Calculated properties

Formula, Symmetry, Case, Theory, Remark, Result, experiment
BiInSb₂S₆, R3m, -, r²SCAN+D3(BJ), -, lattice parameter a 3.901 angstrom; c-axis lattice parameter 55.16 angstrom; volumetric mass density 5.207 g/cm^3; average nearest-neighbor distance 2.680 angstrom, -
HfPtPb, F4̄3m, lattice fixed to that of HfNiPb, DFT (PBEsol), -, calculated VBM–CBM gap 0.9 eV, -
InGa3PBi3, Pmm2, -, AM05, -, D(E) averaged from about 0.2 eV below to about 0.2 eV above EF 0.152 states/eV per atom, -
BaMgPd₂Zn₂, P3̄m1, -, DFT (LDA), -, volume per atom 20 Å^3/atom, -
HfVSe₂Te₂, P3̄m1, -, rVV10, -, net magnetic moment μ 0.2 μB per atom, -
Ba₃Al₂, P3̄m1, -, DFT (PBEsol), -, volume per atom 39 Å^3/atom, -
Li₂HgBr₄, I4̄2m, at p = 1.5 GPa, DFT (r2SCAN), -, lattice parameter a 5.743 angstrom; c-axis lattice parameter 11.36 angstrom; volumetric mass density 4.735 g/cm^3; average nearest-neighbor distance 2.501 angstrom; minimum distance from Li to its nearest neighbors 2.478 angstrom; longest Li bond length in the first coordination shell 2.478 angstrom, -
VRuPtPd, Pmmm, -, PET-MAD-S 1.6 (machine-learned potential), -, formation energy -0.3 eV atom⁻¹, -
In₂Al₅P₃As₄, R3m, -1.5% [0001] uniaxial strain, optB86b-vdW, -, calculated Eg (direct) 1.517 eV, -
orthorhombic CuGeO3, Pmma, -, rVV10, not the ground state, net magnetic moment μ 0.2 μB per atom, -
Li₅In₄, P3̄m1, -, hybrid DFT (HSE06), doubtful: it includes the strain energy of another functional's geometry, formation energy -0.4 eV atom⁻¹, -
SrTiF6, Fm-3m, -, hybrid DFT (HSE06), -, volume per atom 20 Å^3/atom, -
Cu₂Co₂PtNi, P4/mmm, -, hybrid DFT (HSE06), -, net magnetic moment μ 1.0 μB per atom, -
CrMoPd₈, P4/m, -, PET-OMat-S (machine-learned potential), not the ground state, G_VRH 70.75 GPa; aggregate Young's modulus Y (VRH) 185.4 GPa; c11 242.2 GPa; c12 109.3 GPa; c13 136.5 GPa; c33 219.9 GPa, -
Mn3Rh, Pm-3m, +2.25% biaxial strain in the (001) plane, AM05, -, D(E) averaged from about 0.2 eV below to about 0.2 eV above EF 1.452 states/eV per atom; avg. Fermi velocity vF 3.056 10⁵ m/s; maximum local spin moment 0.006 μ_B, "unstrained Mn3Rh (cubic, Pm-3m): ordered moment 3.5 μB (for Mn, 4.2 K)"
Ge4Si3C, P3m1, -, PET-OMAD-S (machine-learned potential), -, lowest ω_opt(Γ) (< 0 if imaginary) 59.11 cm^-1, -
Pb₃Sn₃Se₄S₂, P1, -, DFT (LDA), -, formation energy -0.5 eV atom⁻¹, -
TiMoRu, P4/nmm, -, hybrid DFT (HSE06), -, lowest ω_opt(Γ) (< 0 if imaginary) 105.8 cm^-1, -
HfVSi, P4/nmm, -, OFR2, -, calculated VBM–CBM gap 0.0 eV, -
RuFeO₃, Amm2, -, DFT (r2SCAN), not the ground state; doubtful, formation energy -1.1 eV atom⁻¹, -
VGaCo₂, P4/mmm, -, DFT (PBEsol), -, aggregate compressional wave velocity VP 6.157 km/s; polycrystalline shear wave velocity 3.078 km/s; Debye temperature ΘD from the average sound velocity 455.2 K, -
Cs₂TaOBrF₄, I4mm, -, WC, without LO-TO splitting, highest Γ-point phonon frequency 905 cm^-1, -
Y3PdNiCuAl3, P-6, -, PET-OMat-S (machine-learned potential), -, formation energy -0.7 eV atom⁻¹, -
wurtzite CdO, -, hexagonal wurtzite as starting point, HSE12s, -, calculated Eg (direct) 1.403 eV, CdO (Fm-3m): smallest direct gap 2.35 eV (295 K)